First-principles data

r2SCAN+rVV10 predicts that PdSn4S3 (space group Pm) has an electrons per atom (filled shells, Pd 4d) of 9.4, a band centre from the Fermi level (filled shells, Pd 4d) of -3.15 eV, an electrons per atom (filled shells, Sn 5s) of 1.7, a band centre from the Fermi level (filled shells, Sn 5s) of -6.29 eV, an electrons per atom (filled shells, Sn 5p) of 1.9 and an electrons per atom (filled shells, S 3p) of 4.6.

r²SCAN gives V2Ni3Pt4 (space group C2/m) a states at the Fermi level of 0.84 per eV per atom.

r²SCAN predicts that GdYS3 (space group Pnma) has a volume of 22 Å³ per atom.

r2SCAN+rVV10 predicts that Ba3Sr2Cl10 (space group R-3m) has a formation energy of -3.0 eV per atom.